Calculations on PtNiGe2Si2 (R-3m) (+2.4% uniaxial strain along [0001]) with r2SCAN+SOC yield a density of states within about 0.2 eV of the Fermi level of 0.325 states/eV per atom.
With vdW-DF-cx, we obtain for NbAu<sub>4</sub> (I4/m) (-2.4% uniaxial strain along [001], other dimensions held) a density of states within about 0.2 eV of the Fermi level of 0.982 states/eV per atom, an energy relative to the unstrained cell of 7.454 meV/atom and a uniaxial stress, positive in tension of -5.564 GPa.